| formula | symmetry | system | method | result |
|---|---|---|---|---|
| tetragonal ZrNb2Cd | P42/mmc, tetragonal | - | r2SCAN-L | near-Fermi-level density of states (DOS, window half-width ≈ 0.4 eV) 1.180 states/eV per atom |
| B1 cadmium oxide | - | - | GGA-PBEsol | near-Fermi-level density of states (DOS, window half-width ≈ 0.4 eV) 0.287 states/eV per atom |
| tetragonal Sc2Ni8ZnAu | P-4m2, tetragonal | (2,2) superlattice | GGA-PBEsol | near-Fermi-level density of states (DOS, window half-width ≈ 0.4 eV) 0.914 states/eV per atom |
| orthorhombic Sr4NiCo3 | Pmm2, orthorhombic | - | r2SCAN meta-GGA | near-Fermi-level density of states (DOS, window half-width ≈ 0.4 eV) 0.679 states/eV per atom; DOS spin polarization near E_F -39.99 %; largest local magnetic moment (spin contribution) 1.642 μ_B |